Calculated properties

| Compound | Symmetry | System | Method | Result |
|---|---|---|---|---|
| Sn2O3 | R-3 | - | r²SCANh | median energy of the optical transitions 7.200 eV |
| clausthalite (PbSe) | - | - | PBEsol | median energy of the optical transitions 2.310 eV |
| SnBaF6 | R-3m | - | PBEsol | median energy of the optical transitions 12.75 eV |
| Al3GaMg2O8 | R3m | - | BEEF-vdW | median energy of the optical transitions 12.08 eV |
| MoBaO4 | C2/c | - | optPBE-vdW | median energy of the optical transitions 7.520 eV |
| WMoCuYO8 | P1 | - | evGW0@r²SCAN | median energy of the optical transitions 6.623 eV |
| Ba3SiS5 | P-43m | - | r2SCAN | median energy of the optical transitions 6.792 eV |
| TiZrCu6Li2Te8 | F-43m | - | r2SCAN | median energy of the optical transitions 3.974 eV; energy of mixing from LiCu3TiTe4 and LiCu3ZrTe4 in the P-43m structure 1.084 meV/atom |
| ZnSe | P42/mnm | - | AM05 | median energy of the optical transitions 5.082 eV |
| Na2TlNbO4 | I-42m | - | PBEsol | median energy of the optical transitions 6.798 eV |
| PtMgO3 | R3c | Zn dopant on a Mg site, 1 out of 8 | PBEsol | median energy of the optical transitions 3.543 eV |
| Ir2As2TeSe | P21 | - | MS2 | median energy of the optical transitions 3.742 eV; energy of mixing from IrAsTe and IrAsSe in the P213 structure 26.28 meV/atom |
| PbRhHfLi | F-43m | - | ωB97X | median energy of the optical transitions 7.974 eV |
| BeMgGe2P4 | C2 | - | TASK | median energy of the optical transitions 5.464 eV |
| chalcopyrite GaCuS2 | I-42d | - | r2SCAN | median energy of the optical transitions 5.787 eV |
| CaMgTe2Mo2O12 | P-4 | - | rev-vdW-DF2 | median energy of the optical transitions 6.546 eV; energy of mixing from MgTeMoO6 and CaTeMoO6 in the P21212 structure -1.805 meV/atom |